{"formula": "AlB2-type MgB₂", "case": "isolated Si impurity", "xc": "DFT (r2SCAN)", "remark": "it replaces B; with a chemical potential of -0.27 eV for the replaced atom", "heat of solution from its element [eV]": 0.83}
{"formula": "MnAl₆", "sg": "Cmcm", "case": "isolated Sn impurity", "xc": "DFT (r2SCAN)", "remark": "it replaces Al; with a chemical potential of 0.0 eV for the replaced atom", "heat of solution from its element [eV]": 0.89}
{"formula": "Hf₃Ge₂", "sg": "P4/mbm", "case": "isolated Ti impurity", "xc": "DFT (r2SCAN)", "remark": "it replaces Hf; with a chemical potential of -0.72 eV for the replaced atom", "heat of solution from its element [eV]": -0.57}
{"formula": "rock-salt ScSe", "sg": "Fm3̄m", "case": "isolated Cu impurity", "xc": "DFT (r2SCAN)", "remark": "it replaces Se; with a chemical potential of -3.57 eV for the replaced atom", "heat of solution from its element [eV]": -0.81}
{"formula": "ZrCu₄Ag", "sg": "F4̄3m", "case": "isolated Al impurity", "xc": "DFT (r2SCAN)", "remark": "it replaces Cu; with a chemical potential of -0.18 eV for the replaced atom", "heat of solution from its element [eV]": -0.89}
{"formula": "Mo3Pd2N", "sg": "P4132", "case": "dilute O solute on N's site", "xc": "DFT (r2SCAN)", "remark": "with a chemical potential of -1.19 eV for the replaced atom", "heat of solution from its element [eV]": -2.18}
{"formula": "D023-ZrGa₃", "case": "isolated Ta impurity", "xc": "DFT (r2SCAN)", "remark": "it replaces Zr; with a chemical potential of -2.09 eV for the replaced atom", "heat of solution from its element [eV]": -0.42}
{"formula": "ZrSiSe", "sg": "P4/nmm", "case": "isolated In impurity", "xc": "DFT (r2SCAN)", "remark": "it replaces Si; with a chemical potential of -0.46 eV for the replaced atom", "heat of solution from its element [eV]": 0.89}
{"formula": "EuZn₂Ge₂", "sg": "P4/nmm", "case": "isolated In impurity", "xc": "DFT (r2SCAN)", "remark": "it replaces Ge; with a chemical potential of -0.06 eV for the replaced atom", "heat of solution from its element [eV]": 0.07}
{"formula": "WFe₂P₁₂", "sg": "Pbcn", "case": "isolated Si impurity", "xc": "DFT (r2SCAN)", "remark": "it replaces Fe; with a chemical potential of -1.81 eV for the replaced atom", "heat of solution from its element [eV]": -0.03}
{"formula": "MnB", "sg": "Cmcm", "case": "dilute O atom occupying a B lattice site", "xc": "DFT (r2SCAN)", "remark": "with a chemical potential of -0.92 eV for the replaced atom", "heat of solution from its element [eV]": 0.31}
{"formula": "LaAsS", "sg": "Pnma", "case": "isolated P impurity", "xc": "DFT (r2SCAN)", "remark": "it replaces As; with a chemical potential of -0.42 eV for the replaced atom", "heat of solution from its element [eV]": -0.23}
{"formula": "purple plague (AuAl₂)", "case": "isolated Mn impurity", "xc": "DFT (r2SCAN)", "remark": "it replaces Al; with a chemical potential of -0.63 eV for the replaced atom", "heat of solution from its element [eV]": -0.02}
{"formula": "Pt", "sg": "Fm3̄m", "case": "isolated Mo impurity", "xc": "DFT (r2SCAN)", "remark": "it replaces Pt", "heat of solution from its element [eV]": -1.79, "heat of solution at saturation [eV]": 0.14, "change of volume [Å³ per solute atom]": -0.3, "strongest binding with a neighbouring vacancy [eV]": -0.11}
{"formula": "La9Ru4In5", "sg": "I4/mmm", "case": "dilute P solute", "xc": "DFT (r2SCAN)", "remark": "it replaces Ru; with a chemical potential of -0.2 eV for the replaced atom", "heat of solution from its element [eV]": -2.37}
{"formula": "ZrCoGa", "sg": "P-62m", "case": "dilute Mn solute", "xc": "DFT (r2SCAN)", "remark": "it replaces Ga; with a chemical potential of -0.96 eV for the replaced atom", "heat of solution from its element [eV]": 0.27}
{"formula": "alpha-Sn", "sg": "Fd-3m", "case": "dilute Al solute", "xc": "DFT (r2SCAN)", "remark": "it replaces Sn", "heat of solution from its element [eV]": 0.22, "heat of solution at saturation [eV]": 0.22, "change of volume [Å³ per solute atom]": -13.2}
{"formula": "ScPtZn", "sg": "Cmcm", "case": "isolated Mn impurity", "xc": "DFT (r2SCAN)", "remark": "it replaces Sc; with a chemical potential of -1.69 eV for the replaced atom", "heat of solution from its element [eV]": -0.08}
{"formula": "Co₃B", "sg": "Pnma", "case": "dilute O atom occupying a B lattice site", "xc": "DFT (r2SCAN)", "remark": "with a chemical potential of -0.57 eV for the replaced atom", "heat of solution from its element [eV]": -0.20}
{"formula": "MgPd₂Sb", "sg": "Fm3̄m", "case": "isolated Al impurity", "xc": "DFT (r2SCAN)", "remark": "it replaces Sb; with a chemical potential of -0.37 eV for the replaced atom", "heat of solution from its element [eV]": -1.36}
{"formula": "CuAu-I-type MnIr", "case": "isolated W impurity", "xc": "DFT (r2SCAN)", "remark": "it replaces Mn; with a chemical potential of -0.91 eV for the replaced atom", "heat of solution from its element [eV]": -0.32}
{"formula": "τ-Co₂₃B₆", "case": "isolated Al impurity", "xc": "DFT (r2SCAN)", "remark": "it replaces Co; with a chemical potential of 0.0 eV for the replaced atom", "heat of solution from its element [eV]": -1.16}
{"formula": "ThRhGa", "sg": "P6̄2m", "case": "isolated Mo impurity", "xc": "DFT (r2SCAN)", "remark": "it replaces Rh; with a chemical potential of -1.51 eV for the replaced atom", "heat of solution from its element [eV]": 0.95}
{"formula": "TiNbN₂", "sg": "P4/mmm", "case": "isolated Cu impurity", "xc": "DFT (r2SCAN)", "remark": "it replaces Nb; with a chemical potential of -1.65 eV for the replaced atom", "heat of solution from its element [eV]": 0.78}